{"compound": "SrNbSe3", "space_group": "Pm-3m", "method": "MACE-MPA-0 (machine-learned potential)", "volume [Å³/atom]": 26.2}
{"compound": "pyrochlore lead pyrotantalate", "method": "MACE-MPA-0 (machine-learned potential)", "compression modulus [GPa]": 170}
{"compound": "Pt-Cu-Sn compound Pt4Cu3Sn", "space_group": "I4/mmm", "method": "DFT-LDA", "DOS near EF (about ±0.2 eV) [states/eV per atom]": 0.340}
{"compound": "Hf4RuAlC2", "space_group": "P-6m2", "method": "SCAN", "DOS near EF (about ±0.2 eV) [states/eV per atom]": 0.520}